Computed values

Calculations on FeTl₃Cl₆ (Cmc2₁) with r2SCAN+U+rVV10 yield a magnitude of the Fe spin magnetic moment with spin-orbit coupling of 3.87 μ_B. With r2SCAN+U, we obtain for IrCoF₆ (R3̄) a magnitude of the Co spin magnetic moment with spin-orbit coupling of 2.62 μ_B. With r2SCAN+U, we obtain for PuAlF₆ (Fm3̄m) a magnitude of the Pu spin magnetic moment with spin-orbit coupling of 4.25 μ_B and a net spin magnetisation including spin-orbit coupling of 4.85 μB per formula unit. Calculations on Au₃Pd₄V₂ (C2/m) with DFT (r2SCAN) yield a magnitude of the V spin magnetic moment with spin-orbit coupling of 1.96 μ_B.